Simulation summary

Mg5Te4S in No. 82 (element: Mg, temperature: 1000, vacancies: 2) was studied in PET-MAD, by classical dynamics, where its log10 of Mg's tracer diffusion coefficient (or its upper limit) at 1000 K with 2% of its sites empty, in dynamics under a universal potential equals -7.30 cm²/s, its log10 of Mg's ionic conductivity (or its upper limit) at 1000 K with 2% of its sites empty, in dynamics under a universal potential equals -2.36 S/cm and its activation energy of Mg's diffusion with 2% of its sites empty, in dynamics under a universal potential equals 0.90 eV.